We ran HISS on C5H5NSe3 [P-1] and found that its theoretical electronic band gap is 1.59 eV. When SrSnTi2O6 [R3] is calculated with DD-r2SCANH, the theoretical electronic band gap is 3.62 eV. We ran GW (G0W0@r2SCAN) on In7P4As3 [R3m] and found that its theoretical electronic band gap is 0.70 eV. We ran HSE06 on CoIrMoRh [Pmmm] and found that its theoretical electronic band gap is 0.00 eV. When GePdS [Pca21] is calculated with LDA (remark: doubtful: the gap is so narrow that the bands may be crossed or inverted), the theoretical electronic band gap is 0.12 eV. We ran vdW-DF-cx on ordered FeS0.5Te0.125Se0.375 [I4mm] and found that its theoretical electronic band gap is 0.00 eV. We ran N12-SX on BaO4Pd2 [P21/m] and found that its theoretical electronic band gap is 2.35 eV. We ran HSE06 on Al6Ga2Mn [P-62m] (ordering with P-62m symmetry, 67% of pairs unlike) (remark: not the ground state; doubtful) and found that its theoretical electronic band gap is 0.00 eV. We ran r²SCAN on O4PtSn [Cmmm] ((100) in-plane biaxial strain of -0.75%) and found that its theoretical electronic band gap is 0.19 eV. When ordered ScP0.5Sb0.5 [P63/mmc] is calculated with HSE06, the theoretical electronic band gap is 0.00 eV. We ran r²SCAN on As4B3Bi2Ga3 [P3m1] (at the lattice parameters of Ga3B3As4Sb2) and found that its theoretical electronic band gap is 0.00 eV. When Cu7O12Sc [Im-3] ((110) in-plane biaxial strain of -1.5%) is calculated with r²SCAN, the theoretical electronic band gap is 0.00 eV. When AgCu2PTe4 [Fmm2] is calculated with sX-LDA, the theoretical electronic band gap is 0.44 eV. When Ge5SeSnTe5 [Pm] is calculated with HSE06, the theoretical electronic band gap is 0.73 eV. We ran WC on C2TaZr2 [C2/c] and found that its theoretical electronic band gap is 0.00 eV. When NaCl-type indium(III) phosphide (uniaxial strain ε = +2.4% along [110]) is calculated with HSE06, the theoretical electronic band gap is 0.00 eV. Experimentally, InP (phase not stated) has a band gap of 1.35 eV (p-type layer).